First-principles data

With RPBE on rescaled rev-vdW-DF2 geometries, we obtain for indiffusion of atomic nitrogen at the aluminum/ruthenium-terminated RuAl(110) surface (1.3 N atoms/nm², from the lowest-energy site within 2.15 Å below the surface to the lowest-energy site at a depth of 2.15–4.3 Å) (remark: not checked against measurements) an overall classical barrier height (ZPE excluded) of 1.28 eV. Calculations on gaseous IrH(PF3)2 (name: hydridobis(trifluorophosphine)iridium) with binary-encounter-Bethe (BEB) theory on G0W0 levels//ωB97X-D3(BJ) (remark: not checked against measurements) yield a total EI cross section (10 eV) of 0.362 Å², a total EI cross section (12 eV) of 1.26 Å², a total EI cross section (15 eV) of 2.72 Å², a total EI cross section (20 eV) of 5.79 Å², a total EI cross section (30 eV) of 11.5 Å² and a total EI cross section (50 eV) of 16.9 Å². Calculations on an O atom (neighbours Zn at 1.86 Å (which has 4 O), Ga at 2.01 Å (5 O), Zn at 2.02 Å (4 O), Zn at 2.36 Å (4 O); 2.51 Å from the defect) at interstitial H (charge -1; as H on metal; nearest metals Zn at 1.6 Å, Zn at 1.7 Å, Zn at 2.8 Å, Zn at 2.8 Å and Ga at 3.0 Å) in amorphous mixed oxide of indium, gallium and zinc in the atomic proportions 2:1:3 with r²SCAN (remark: such values missed their lab check; a learned potential made the glass; usually not the lowest form at this charge) yield a ¹⁷O quadrupole coupling constant (C_Q) of 3.76 MHz and an EFG asymmetry parameter η of 0.16. With rev-vdW-DF2, we obtain for the dissociation of adsorbed HCOOH into adsorbed CHOH and O on (CH3)3CN-precovered Mo(110) (2.9 (CH3)3CN per nm²) (supercell area of 1.75 nm²) (remark: not checked against measurements) a ΔE_rxn (species adsorbed separately) of -1.42 eV. Calculations on the product complex of the gas-phase protolysis Sc(Me-amd)3 + HCl → Sc(Me-amd)2Cl + HMe-amd (singlet; HMe-amd: N,N'-dimethylacetamidine, Me-amd: N,N'-dimethylacetamidinate) with PBE0-D3(BJ)//ωB97X-D3(BJ) (remark: not checked against measurements) yield an enthalpy minus the summed enthalpies of the isolated reactants, all at 298 K of -151.8 kJ/mol. With ωB97X-D3(BJ), we obtain for the gas-phase ligand exchange IrH2F4 + AlH3 → IrH3F3 + AlH2F (remark: a species has a lower, rearranged form; a species is a high-lying quartet, not what would really form) a r_Ir–H (new bond in product 1) of 1.58 Å, a Mayer bond order of the new Ir-H bond in the first product of 0.85 and a q_Hirshfeld(Ir) in product 1 of 0.54 e. With rev-vdW-DF2, we obtain for the reaction H2* → 2 H* on Ni/Si-terminated NiSi(111) precovered with 6.9 Cl per nm² (1.16 nm² cell) (remark: this method missed its lab check on clean surfaces' barriers; DFT didn't follow the whole path) a transition-state energy relative to the adsorbed reactant of 0.59 eV and a transition-state energy referenced to the vapor-phase reactant of 0.51 eV. Calculations on the ligand transfer F* + SiCl2(CH3)2 → Cl* + SiFCl(CH3)2, which hands Cl to a top Pb atom (originally bonded to 7 F) on β-phase PbF2(111) (1.35 nm² supercell) with ωB97M-V//r2SCAN+rVV10 (remark: not checked against measurements; may include a rearrangement of the surface) yield a ΔE_reaction, most strongly bound state found to noninteracting products of 0.68 eV. With optB88-vdW//rev-vdW-DF2, we obtain for Al(CH3)2Cl* → Al(CH3)Cl* + CH3* on aluminum-terminated D0₂₃-phase ZrAl3(110) (remark: this method puts whole depositions too far uphill) a ΔE_rxn (species adsorbed separately) of -0.05 eV. Calculations on solid La2(C2H12B2N)6 (C2H12B2N has SMILES [BH3-][N+]([BH3-])(C)C) (molecular crystal, space group Pna21, 4 formula units per primitive cell, hypothetical packing copied from the Y analogue) with rev-vdW-DF2 yield a ⟨La–B⟩ of 2.864 Å, a min. intermol. C-H dist. of 2.62 Å, a shortest H···H contact between neighboring molecules of 2.20 Å and a min. intermol. B-H dist. of 2.96 Å. With RPBE + harmonic transition-state theory on rescaled rev-vdW-DF2 geometries and vibrations, we obtain for outward diffusion of F at the W(110) surface (the most weakly bound atom of an adsorbed layer of 10.5 F atoms/nm² (6 per cell), with the others left on the surface, from its most stable site up to 2.15 Å deep to that on the surface) (remark: not checked against measurements; the saddle leads to a state with another adatom moved) a log₁₀ k (T = 200 °C, k in s⁻¹) of 11.9, a log₁₀ k (T = 300 °C, k in s⁻¹) of 12.1 and a log₁₀ k (T = 400 °C, k in s⁻¹) of 12.2. With optB88-vdW on rev-vdW-DF2 geometries, we obtain for an ordered monolayer of the amine C10H6F17N (R-NH2 → RNH2*, R = 1H,1H,2H,2H-perfluorodecyl) on bare θ-TaN(0001), ending in Ta (3.84 molecules per nm², 2 per cell) (remark: not checked against measurements; the uncoated surface has a lower, rebuilt form) a grafting energy per molecule from the vapour onto the ungrafted surface (favourable when negative) of -2.36 eV. Calculations on P on Ge's site with added H near the interface of pseudomorphic Si0.5Ge0.5 on Si(001) (depth in Si0.5Ge0.5 = 3.5 Å, relative to interface 1) with r²SCAN (remark: one site in one model; not checked against measurements) yield a binding energy Eb referenced to an isolated H atom, positive for a bound state, with the defect charge unchanged at +1 of 0.77 eV. Calculations on one impact of a neutral 25 eV Ar atom on hydroxylated monoclinic HfO2(001), with 7.6 bridging OH per nm², after adding 7.6 HF per nm² (incident along the normal, on a line that passes 1.80 Å from H 0.1 Å above the top and 0.96 Å from F 0.9 Å below the top, slab at 0 K, at the moment of the greatest force on the projectile) with RPBE on r2SCAN geometries (remark: not checked against measurements; one trajectory, not a mean) yield a relative potential energy (reference: substrate at rest, projectile far from the surface) of 9.89 eV. With HSE06 on r2SCAN geometries, we obtain for a Zn atom (bonded to 4 O; 3.35 Å from the defect) at interstitial H (charge -1; as a hydroxyl; nearest metals Zn at 2.5 Å, Ga at 2.5 Å, Zn at 2.6 Å, Ga at 2.7 Å and Zn at 2.8 Å) in amorphous mixed oxide of indium, gallium and zinc in the atomic proportions 1:1:2 (remark: such values missed their lab check; a learned potential made the glass; metals trap two of the electrons, and in HSE06 such forms are almost never as stable as charge +1; includes a lasting rearrangement of the glass) a ⁶⁷Zn quadrupole coupling constant (C_Q) of -21.1 MHz. With HSE, we obtain for Pb on the Si site in beta-Si3N4 (charge -1, spin 1/2, about Cs symmetry, nucleus: Si with 4 N at 1.66 to 1.76 Å, 3.22 Å from the atom with the most spin, mean of 2 alike) (remark: this charge is never the stable one) a site spin magnetisation (Voronoi-cell integration) of 0.006 electrons, an integrated p spin density inside the atomic PAW sphere of 0.002 electrons and a d contribution to the site's PAW-sphere spin magnetisation of 0.002 electrons.